DFT results

[r2SCAN+rVV10] CsYCdTe3 in Cmcm, orthorhombic: average Cs Bader charge = 0.79 e, average Y Bader charge = 1.88 e, average Cd Bader charge = 0.48 e, average Te Bader charge = -1.05 e